Si-site P complexed with H in the vicinity of the Si(001)–HfO₂ interface, 8.5 Å deep in Si, interface 1, top HfO₂/Si(001) interface
functional: TASK
remark: one site in one model; a metastable level in HSE06; the passivant doesn't stay bonded at the defect; the same calculation in HSE06 missed its lab check
energy of the +2/+1 charge transition level above the valence-band maximum of silicon: 0.08 eV

an O vacancy near the interface of HfO2/SiO2 on Si(001) (model 2), 4.6 Å into the amorphous HfO2 from interface 3, the second interface of SiO2 with HfO2, at a site bonded to 3 Hf
functional: HISS
remark: one site in one model; one charge is only metastable; not converged with the cell's size; the same calculation in HSE06 missed its lab check
energy of the +1/0 charge transition level above the valence-band maximum of silicon: 1.55 eV

near-interface O vacancy with incorporated F in the Si₄O₅N₂/Si(001) stack, depth in a-Si₄O₅N₂ = 1.5 Å, relative to interface 1
functional: HSE06
remark: one site in one model; the passivant doesn't stay bonded at the defect; this method missed its lab check
energy of the +1/-1 charge transition level above the valence-band maximum of silicon: 0.78 eV

interstitial H near the interface of ZrO₂/SiO₂ on Si(001), 0.7 Å on the SiO₂ side of interface 2, the first interface of SiO₂ with ZrO₂, bonds to 1 O (q = +1), to 2 Zr (q = -1)
functional: r2SCAN
remark: one site in one model; its depth differs with its charge; the same calculation in HSE06 missed its lab check
energy of the +1/-1 charge transition level above the valence-band maximum of silicon: 0.27 eV

N on O's site near the interface of SiO2 on Si(001), 5.5 Å deep in the a-SiO₂ layer measured from interface 2, bonded to 2 Si
functional: HSE06
remark: one site in one model; this method missed its lab check
energy of the 0/-1 charge transition level above the valence-band maximum of silicon: 0.07 eV
distance of the (0/-1) trap level below EC of Si: 1.06 eV
defect level (0/-1) above EV of a-SiO₂: 3.83 eV
energy from the 0/-1 transition level up to the amorphous SiO₂ CBM: 3.64 eV